First-principles data

formula  space group  functional  computed energy gap [eV]
Na2LiBO3  P21/m  hybrid DFT (HSE06)  5.48
PbSO4  C2/m  DFT-PBE  4.25
Lu4B2O9  P21/c  hybrid DFT (HSE06)  6.08
cesium gallium tin sulfide (CsGaSn<sub>2</sub>S<sub>6</sub>)  P1  hybrid DFT (HSE06)  3.13